Calculated properties

PBEsol on HSE06 geometries run on monoclinic HfO2, Nb–vacancy complex (Nb_{Hf}–V_{O}), charge +2, spin 1/2, on the O site with 3 Hf at a mean 2.08 Å, about C1 symmetry, nucleus: Nb with 6 O at 1.92 to 2.24 Å, part of the defect and with the most spin (remark: transition-metal guests' couplings missed their lab check; the orbital term is left out, and may be large) finished: anisotropic hyperfine constant b of ⁹³Nb (A∥ = a + 2b) = 52.2 MHz